Relaxed structures from a DFT study of these cases:
- a Ga dangling bond (backed by three N) with added OH near the interface of SiO2 on the polar faces of GaN
- a Ga dangling bond (backed by three N) near the interface of SiO2 on the polar faces of GaN

They can include metastable forms and reference structures, such as a clean host or a free molecule. Learned potentials proposed many of the starting structures, and made any amorphous part.

A periodic cell (Ga79H6N75O74Si33), relaxed in HSE06:
267
Lattice="11.4786 0 0 -0.4415 11.4701 0 0.483 -0.349 25.1699" pbc="T T T"
N 2.296 8.852 0.441
N 8.449 7.212 0.509
N 4.583 11.116 0.611
N 9.371 4.189 0.702
N 6.239 4.883 0.749
N 3.216 5.735 0.716
N 0.111 6.484 0.719
N 5.403 8.013 0.692
N 10.699 9.566 0.825
N 7.706 10.354 0.848
N 1.879 0.461 0.851
N 10.3 1.193 0.909
N 7.184 1.927 0.903
N 0.999 3.471 0.852
N 4.1 2.723 0.971
Ga 4.064 9.349 1.222
Ga 8.003 5.439 1.265
Ga 1.873 7.064 1.266
Ga 10.244 7.738 1.255
Ga 7.187 8.549 1.331
Ga 1.018 10.088 1.317
Ga 6.747 0.115 1.392
Ga 3.708 0.884 1.356
Ga 8.963 2.436 1.436
Ga 2.753 3.997 1.435
Ga 11.112 4.743 1.364
Ga 4.988 6.205 1.374
Ga 0.551 1.705 1.498
Ga 5.869 3.188 1.53
Ga 9.442 10.89 1.49
N 1.886 7.039 3.247
N 10.235 7.77 3.241
N 4.079 9.31 3.22
N 6.739 0.115 3.348
N 3.666 0.884 3.331
N 11.131 4.721 3.319
N 8.042 5.493 3.255
N 4.972 6.252 3.314
N 7.174 8.532 3.282
N 1.008 10.06 3.277
N 0.568 1.673 3.416
N 8.935 2.434 3.385
N 5.856 3.188 3.441
N 2.754 3.973 3.367
N 9.4 10.839 3.41
Ga 3.203 5.764 3.947
Ga 0.106 6.52 3.899
Ga 8.491 7.256 3.936
Ga 5.399 8.043 3.929
Ga 2.336 8.806 3.929
Ga 10.724 9.536 3.941
Ga 1.897 0.368 3.956
Ga 10.27 1.163 4.014
Ga 7.177 1.894 4.011
Ga 4.07 2.673 3.999
Ga 0.986 3.47 3.99
Ga 9.357 4.235 3.958
Ga 6.3 4.995 3.982
Ga 7.622 10.31 3.975
Ga 4.531 11.07 3.958
N 1.879 0.359 5.903
N 7.162 1.898 5.947
N 4.064 2.677 5.947
N 0.982 3.452 5.92
N 9.348 4.23 5.906
N 6.284 4.993 5.93
N 3.215 5.746 5.893
N 0.112 6.515 5.871
N 8.486 7.264 5.898
N 5.408 8.033 5.904
N 2.34 8.804 5.889
N 10.722 9.543 5.891
N 7.618 10.31 5.931
N 4.532 11.07 5.916
N 10.266 1.147 5.954
Ga 3.636 0.87 6.537
Ga 0.574 1.652 6.538
Ga 8.929 2.433 6.538
Ga 5.848 3.202 6.547
Ga 2.738 3.977 6.547
Ga 11.124 4.723 6.509
Ga 1.894 7.016 6.505
Ga 10.25 7.779 6.531
Ga 9.398 10.81 6.55
Ga 6.735 0.112 6.574
Ga 8.036 5.497 6.587
Ga 4.963 6.256 6.583
Ga 7.171 8.534 6.574
Ga 4.097 9.298 6.577
Ga 0.996 10.054 6.552
N 11.109 4.707 8.445
N 1.921 7.001 8.439
N 6.737 0.115 8.532
N 3.623 0.867 8.478
N 0.588 1.643 8.478
N 8.919 2.427 8.465
N 5.842 3.207 8.492
N 2.71 3.976 8.494
N 8.011 5.493 8.55
N 10.238 7.776 8.484
N 7.177 8.539 8.541
N 0.993 10.04 8.512
N 9.417 10.799 8.502
N 4.959 6.248 8.56
N 4.11 9.298 8.555
Ga 10.275 1.157 9.044
Ga 4.053 2.678 9.024
Ga 0.137 6.502 8.986
Ga 7.162 1.923 9.125
Ga 0.934 3.435 9.116
Ga 9.348 4.201 9.117
Ga 2.316 8.762 9.126
Ga 1.873 0.35 9.175
Ga 6.252 4.962 9.239
Ga 3.193 5.726 9.2
Ga 8.489 7.265 9.199
Ga 5.441 8.01 9.215
Ga 10.727 9.522 9.195
Ga 7.655 10.327 9.175
Ga 4.514 11.12 9.152
N 10.287 1.187 10.925
N 4.021 2.696 10.909
N 0.2 6.514 10.851
N 1.876 0.302 11.135
N 7.143 1.935 11.064
N 0.844 3.441 11.104
N 9.33 4.194 11.055
N 2.364 8.73 11.07
N 7.725 10.366 11.121
N 6.209 4.938 11.249
N 3.192 5.654 11.189
N 8.482 7.256 11.182
N 5.456 8.031 11.236
N 10.765 9.458 11.236
N 4.477 11.153 11.151
Ga 4.097 9.329 11.475
Ga 2.65 3.821 11.587
Ga 11.07 4.838 11.557
Ga 6.762 0.156 11.7
Ga 8.943 2.387 11.658
Ga 5.743 3.093 11.71
Ga 10.323 7.586 11.652
Ga 9.545 10.911 11.677
Ga 3.587 1.047 11.776
Ga 0.534 1.554 11.795
Ga 8.008 5.433 11.779
Ga 1.86 6.959 11.791
Ga 7.252 8.621 11.892
Ga 1.084 9.989 11.86
Ga 4.912 6.236 11.969
O 2.232 2.226 12.941
O 10.627 6.021 13.042
O 10.958 0.279 13.207
O 5.005 2.177 13.223
H 1.64 6.939 13.307
O 8.988 2.008 13.433
O 6.662 -0.104 13.454
O 8.196 5.295 13.572
O 1.556 9.8 13.606
O 7.377 8.98 13.683
O 4.805 6.366 13.794
H 2.406 2.298 13.894
Si 9.617 5.577 14.245
Si 9.846 0.928 14.256
Si 7.073 10.402 14.406
Si 5.02 2.502 14.813
O 8.497 11.149 14.774
O 3.207 8.109 14.907
Si 2.41 9.519 14.925
O 6.082 3.717 14.961
O 10.177 4.272 14.996
O 3.548 10.683 14.993
Si 3.941 6.687 15.115
O 3.507 2.988 15.238
O 2.79 5.515 15.254
O 9.635 6.837 15.267
O 10.622 1.691 15.459
O 1.013 3.509 15.724
O 6.107 10.299 15.719
O 5.402 1.259 15.758
Si 2.509 4.078 15.932
Si 10.913 3.208 15.952
Si 4.745 11.132 15.991
O 7.393 5.878 16.073
Si 6.82 4.355 16.24
O 1.521 9.56 16.262
Si 8.555 6.974 16.448
O 4.77 6.748 16.548
O 7.949 3.324 16.741
O 8.219 8.549 16.663
O 10.517 9.9 16.872
O 5.686 4.463 17.395
O 10.386 3.339 17.495
O 2.725 4.186 17.498
Si 0.515 9.602 17.497
Si 9.04 9.678 17.502
O 4.265 10.845 17.506
O 8.136 11.003 17.707
Si 5.3 5.962 17.891
O 9.153 6.501 17.874
Si 8.859 3.222 18.083
O 0.545 8.18 18.296
O 0.954 10.801 18.513
O 6.637 6.482 18.699
O 8.592 1.846 18.866
Si 2.792 4.9 18.932
Si 4.911 -0.165 19.042
Si 8.04 0.337 19.022
O 4.103 5.858 18.966
O 9.386 9.212 19.019
O 8.402 4.4 19.108
Si 8.169 6.008 19.068
O 6.453 0.28 19.18
O 1.489 5.819 19.193
O 4.03 1.173 19.299
Si 1.01 7.314 19.588
O 2.928 3.665 19.938
Si 1.229 -0.128 20.039
O 4.054 10.053 20.011
O 2.284 8.063 20.233
O 1.669 1.414 20.255
Si 3.147 2.111 20.287
Si 9.465 10.119 20.364
O 8.188 11.1 20.361
O 8.625 6.657 20.461
O 10.731 11.113 20.456
O 11.255 7.14 20.645
Si 2.891 9.386 20.94
O 1.711 10.485 21.04
Si 9.8 7.383 21.305
O 9.533 8.971 21.482
O 3.953 2.206 21.679
O 5.344 0.05 22.349
O 3.248 8.932 22.463
Si 4.821 1.484 22.815
O 9.666 6.769 22.824
O 5.724 8.96 23.42
O 4.932 4.5 23.494
O 11.056 4.6 23.546
O 1.14 7.639 23.511
O 9.784 2.238 23.616
O 6.027 2.251 23.584
O 8.363 4.42 23.638
O 2.334 5.039 23.562
O 1.112 1.174 23.741
O 6.973 6.569 23.655
O 7.778 -0.248 23.819
O 4.269 6.92 23.812
O 8.312 8.639 23.824
Si 2.301 8.695 23.781
Ga 5.593 10.7 23.788
O 9.897 10.654 23.84
Ga 0.77 5.893 23.931
Si 8.526 7.055 23.938
O 1.655 10.194 23.874
O 3.687 1.038 23.953
Si 9.789 3.774 24.049
Ga 6.602 4.011 23.968
Ga 10.845 0.893 24.106
Si 3.779 5.388 24.09
Si 5.734 7.559 24.093
Si 2.308 0.272 24.263
Si 8.433 10.167 24.252
H 7.634 1.543 25.049
H 1.492 3.067 25
H 11.127 9.338 24.981
H 4.668 2.391 25.128
